Calculated properties

Ba3SrCu4O6 [P1] was studied in optB88-vdW (remark: doubtful: it includes the strain energy of another functional's geometry), where its E_form equals -1.94 eV per atom. Within PBEsol, trigonal Ca₂PdPtO₆ [P312] is found to have an E_form of -1.59 eV per atom.